Simulation summary

Al2Cu, (100) film, about 9 Å thick, with In for the outermost Al | GGA-PBE | electronic DOS in a window of about ±0.2 eV centered on the Fermi energy: 0.536 states/eV per atom
RuPb2 [P42/mnm], (100) surface, 13.5 Å film | GGA-PBEsol (remark: doubtful) | electronic DOS in a window of about ±0.2 eV centered on the Fermi energy: 0.451 states/eV per atom
AlNiCo2(100) slab [I4/mmm], 5.3 Å film | GGA-PBEsol | electronic DOS in a window of about ±0.2 eV centered on the Fermi energy: 1.442 states/eV per atom | spin polarisation near the Fermi level: -73.95 % | largest local magnetic moment (spin contribution): 1.332 μ_B
AlAgAu(11-20) slab [R3m], 7.4 Å film | RPBE | electronic DOS in a window of about ±0.2 eV centered on the Fermi energy: 0.301 states/eV per atom
MoWSi4(100) slab [C2/m], 11.7 Å film | GGA-PBEsol | electronic DOS in a window of about ±0.2 eV centered on the Fermi energy: 0.417 states/eV per atom
CrP (chromium phosphide), (001) slab, about 9 Å thick, with Sb for the outermost P | GGA-PBEsol | electronic DOS in a window of about ±0.2 eV centered on the Fermi energy: 0.821 states/eV per atom | spin polarisation near the Fermi level: 4.30 % | largest local magnetic moment (spin contribution): 1.959 μ_B
FeB (iron monoboride) [I4_1/amd], (110) surface, 5.1 Å film | GGA-PBEsol | electronic DOS in a window of about ±0.2 eV centered on the Fermi energy: 0.669 states/eV per atom | spin polarisation near the Fermi level: -38.60 % | largest local magnetic moment (spin contribution): 1.875 μ_B
TiHf3C4 [R-3m] | GGA-PBE | electronic DOS in a window of about ±0.2 eV centered on the Fermi energy: 0.141 states/eV per atom